Calculated properties

| compound | symmetry | theory | 400–700 nm absorption cross section per volume of a sphere in water in the small-particle limit [μm²/μm³] | 700–1350 nm absorption cross section per volume of a sphere in water in the small-particle limit [μm²/μm³] |
|---|---|---|---|---|
| Ti-Cu-Ga-Al compound TiCuGaAl | #47 | r²SCAN | 14 | 7.0 |
| Hf-Pd-Zn compound HfPd₆Zn | #123 | r²SCAN | 11 | 4.9 |
| calcium gold germanide (Ca₆Au₅Ge) | #65 | r²SCAN | 40 | 3.6 |
| ytterbium silver selenide (YbAg₂Se₂) | #164 | r²SCAN | 5.8 | 3.8 |